compound  case  method  remark  initial-state Bader charge of Ni (no core hole) [e]  Bader charge of Ni with the core hole (hole charge included) [e]
clean NiSi(010) surface (indexed in Pnma with b as the shortest axis)  surface Ni atom (bonded to H and 4 Si, and to Si of the adsorbate; 0.2 Å above the adsorbate-free surface's top heavy atom) beside intact adsorbed SiH2(NMe2)2, coverage 0.89 × 10¹⁴ cm⁻²  r2SCAN on r2SCAN+rVV10 geometries  the thin slab distorts; the surface is metastable, as it has a lower form  -0.53  -0.12